crystal; space group; case; theory; energy of formation [eV/atom]; experiment
Cu2MgSiS4; I-42m; -; r²SCAN+rVV10; -0.85; -
MgZnSn; F-43m; -; r2SCAN; -0.12; -
Y2Ru; P21/m; no spin; r2SCAN; -0.28; -
Y2In; P6_3/mmc; -; r2SCAN; -0.50; -
HfSiO4; I41/amd; -; r²SCAN0; -3.53; formation enthalpy -2050.6 kJ/mol (hafnon (zircon structure), 298 K, drop solution calorimetry)
Mn7GaN2; P4/mmm; -; r2SCAN; -0.36; -
ScNbN2; R-3m; -; r2SCAN; -1.74; -
Bi2CuFeO6; R3; -; r²SCAN+U; -1.24; -
Cs3NaPb4; Cmcm; -; r2SCAN; -0.40; -
TaMnGe; P-62m; -; r2SCAN; -0.34; -
Ni3Zn; I4/mmm; -; r2SCAN; -0.10; -
Heusler Co2NbAl; Fm-3m; -; r2SCAN; -0.46; -
Ba2TiOF6; Cc; -; r2SCAN; -3.99; -
SrTe2; Pa-3; -; r²SCAN+U+rVV10; -1.24; -
Mn2P5O15; P2/c; -; r²SCAN+U; -2.35; -
Pt2Te3; R-3m; -; optB86b-vdW; -0.36; -
MnIr; P-6m2; -; r2SCAN; -0.36; -
Zn3In2O6; P1; -; HSE06; -1.55; -
ScSbS4; I-4; -; r²SCAN+rVV10; -0.77; -
half-Heusler MgNiSb; -; -; r2SCAN; -0.44; -
Ba3Fe2O6; I4/mmm; -; r²SCANh; -2.49; -
SrAl2Sb2O7; R32; -; r2SCAN; -2.53; -
Mn13Ge2; P-1; -; r2SCAN; -0.04; -
B2 MgPd; -; -; r2SCAN; -0.72; -
In2BiSb; I-42d; -; r²SCAN+rVV10; -0.12; -
triclinic NiV2O6; -; -; r²SCAN+U+rVV10; -2.09; -
Ag3Zr2F14; C2/m; -; r2SCAN; -2.75; -
Mg3Al2Se6; R3; -; r2SCAN; -1.24; -
Nb5Te4; I4/m; -; r2SCAN; -0.44; -
TlSe-type InGaSe2; -; -; r²SCAN+rVV10; -0.58; -
TaRuBe4; F-43m; -; MS2; -0.40; -
LiBaInBi2; I-4m2; -; r²SCAN+rVV10; -0.72; -